First-principles data

1. monoclinic Pd₂NiF₈ [C2/m]: WC (remark: not the ground state) average DOS within approximately ±0.4 eV of the Fermi level 0.485 states/eV per atom, spin polarisation of the electronic states near the Fermi level -39.68 %, maximum atom-resolved spin moment 1.606 μB
2. α-Pt₂Si: r2SCAN+rVV10 average DOS within approximately ±0.4 eV of the Fermi level 0.254 states/eV per atom
3. orthorhombic V₃SiC [Pnma], neutral v_Si center, 40-atom cell: LDA average DOS within approximately ±0.4 eV of the Fermi level 0.686 states/eV per atom
4. trigonal Ti₂TaRu₆Al₃ [P3̄m1], neutral V_Al center (site 2 of 2), 36-atom cell: HSE06 average DOS within approximately ±0.4 eV of the Fermi level 0.531 states/eV per atom
5. Ti2Ag [I4/mmm], Si substituting for Ag, 1 in 9: LDA average DOS within approximately ±0.4 eV of the Fermi level 0.938 states/eV per atom
6. tetragonal ScCoIn₅ [P4/mmm], neutral Sc_Co center, 28-atom cell: LDA average DOS within approximately ±0.4 eV of the Fermi level 0.547 states/eV per atom
7. tetragonal Ba₂Ag₃Al₄Sn [P4̄m2]: r2SCAN+SOC average DOS within approximately ±0.4 eV of the Fermi level 0.508 states/eV per atom
8. monoclinic Ga₃AlN₂As₂ [Cm], neutral Alᵢ center, 32-atom cell: HSE06 average DOS within approximately ±0.4 eV of the Fermi level 0.091 states/eV per atom